DFT results

1. C10H2F4 [P2_1/c]: r²SCAN+rVV10 shifted to the HSE06 gap index of refraction at 589 nm along a principal axis tilted 46° from a 1.56, refractive index n along [010] at λ = 589 nm 1.84, refractive index n for 589 nm light polarised at 35° to the c axis 2.36
2. RbLaSe4 [P4/nbm]: r²SCAN+rVV10 shifted to the HSE06 gap n_o(589 nm) 2.93, refractive index at 589 nm for light polarized along c 2.31